Simulation summary

With HSE12, we obtain for Pb3PdSr (space group I4mm) an elastic constant C44 of 9.36 GPa and a ν_VRH of 0.406.